formula  case  functional  remark  result
chlorine–copper neutral-atom pair in isolation  lowest electronic state found, the interaction energy over the bare nuclei's repulsion  scalar-relativistic r²SCAN  not checked against measurements  screening function (0.2 Å apart) 0.263; screening function (0.25 Å apart) 0.205; screening function (0.3 Å apart) 0.159; screening function (0.35 Å apart) 0.124; screening function (0.4 Å apart) 0.0989; screening function (0.45 Å apart) 0.0806
amorphous InGaZnO4 cooled from the melt at 3 K/ps  O atom (neighbours Ga at 1.95 Å (which has 5 O), Zn at 2.00 Å (5 O), In at 2.15 Å (5 O), In at 2.37 Å (6 O)), defect-free, quenched sample 1  r²SCAN ΔSCF  not checked against measurements; a learned potential made the glass  core-level O 1s binding-energy shift (relative to its element's mean in the defect-free film) -0.28 eV
single adatom of Ru on the Cu(111) substrate capped with one pseudomorphic Pd layer  -  r²SCAN+rVV10  not checked against measurements; a lower site may have been missed; the adatom is metastable, as it's lower once it enters or rearranges the surface; it may sink or react before it hops; the adatom is partly embedded, or the surface buckles under it; the added element's arrangement is assumed  hopping diffusion barrier in the easiest direction 0.230 eV; barrier for exchange with a surface atom 0.654 eV
an isolated pair of neutral Mn and Sb atoms  lowest electronic state found, head-on collision, by centre-of-mass energy  scalar-relativistic r²SCAN  not checked against measurements  distance of closest approach (at 1 eV) 1.962 Å; distance of closest approach (at 3 eV) 1.850 Å; distance of closest approach (at 10 eV) 1.645 Å; distance of closest approach (at 30 eV) 1.399 Å; distance of closest approach (at 100 eV) 1.117 Å; distance of closest approach (at 300 eV) 0.858 Å